DFT results

Compound  Functional  Remark  Distance to the nearest Ru atom (at the easiest hop's saddle) [Å]  Height above the clean surface's outermost atom (at the easiest hop's saddle) [Å]  Bader charge (at the easiest hop's saddle) [e]  Magnitude of its Hirshfeld spin moment (at the easiest hop's saddle) [μB]
single Cu adatom on Ru(0001) with 0.25 ML Co substituted into the top layer  PBEsol  the added element's arrangement is assumed  2.42  1.97  0.06  0.01